* substitutional silver impurity at the Σ5 (310)[001] symmetric tilt grain boundary in face-centered cubic copper, 0 K tensile test normal to the grain boundary with no lateral cell relaxation, one Ag atom for every 0.20 nm² of boundary, 40-site bicrystal model measuring 3.6 Å in its narrowest direction with a boundary every 12 Å: r²SCAN (remark: not checked against measurements; usually a few % past an instability) ideal tensile strength (maximum normal stress) 16.4 GPa